Calculated properties

tantalum tungsten molybdenum nitride Ta2WMo3N4 (P4mm, #99); DFT-PBEsol (remark: without LO-TO splitting); maximum zone-center phonon frequency (no LO-TO splitting) 604 cm^-1
La3ZnIn2 (P-3m1); MACE-MPA-0 (machine-learned potential) (remark: without LO-TO splitting); maximum zone-center phonon frequency (no LO-TO splitting) 124 cm^-1
ScBi3S6 (P21/m); DFT-PBEsol (remark: without LO-TO splitting); maximum zone-center phonon frequency (no LO-TO splitting) 314 cm^-1
hafnium titanium silicide HfTiSi (Pnma, #62); MACE-MPA-0 (machine-learned potential) (remark: without LO-TO splitting); maximum zone-center phonon frequency (no LO-TO splitting) 343 cm^-1
tin zirconium oxide SnZrO3 (R-3, #148); rVV10 (remark: without LO-TO splitting); maximum zone-center phonon frequency (no LO-TO splitting) 632 cm^-1
Zr-Ni-Ga compound Zr4NiGa (P4/mcc, #124); DFT-PBEsol (remark: without LO-TO splitting); maximum zone-center phonon frequency (no LO-TO splitting) 242 cm^-1
scandium tin oxide Sc2SnO2 (I4/mmm, #139); DFT (LDA) (remark: without LO-TO splitting); maximum zone-center phonon frequency (no LO-TO splitting) 645 cm^-1
Sc-Ru-Zn-Ga compound Sc4Ru2ZnGa (R-3m, #166); PET-MAD-S 1.6 (machine-learned potential) (remark: without LO-TO splitting); maximum zone-center phonon frequency (no LO-TO splitting) 253 cm^-1
Sr-Cu-Sn compound SrCu2Sn (P63/mmc, #194); rev-vdW-DF2 (remark: without LO-TO splitting); maximum zone-center phonon frequency (no LO-TO splitting) 184 cm^-1
Ti4MnCo5 (P4/mmm); DFT-r2SCAN (remark: without LO-TO splitting); maximum zone-center phonon frequency (no LO-TO splitting) 339 cm^-1
Mg4ZnSe5 (I-4m2); DFT-PBEsol (remark: without LO-TO splitting); maximum zone-center phonon frequency (no LO-TO splitting) 335 cm^-1
Ni-Au-In compound Ni2AuIn (I-4m2, #119); MACE-MPA-0 (machine-learned potential) (remark: without LO-TO splitting); maximum zone-center phonon frequency (no LO-TO splitting) 173 cm^-1